First-principles data

1. Ruddlesden-Popper distrontium titanate (space group No. 139), biaxially strained by +1.5% in the (001) plane: DFT (PBEsol) directionally averaged hole effective mass (harmonic mean) 1.481 m_0, strain-induced change in total energy 4.632 meV/atom, avg. in-plane stress (+ = tension) 3.775 GPa
2. CrSeBr (chromium selenide bromide) (space group No. 12), FM configuration: hybrid DFT (HSE06) calculated bandgap 1.5 eV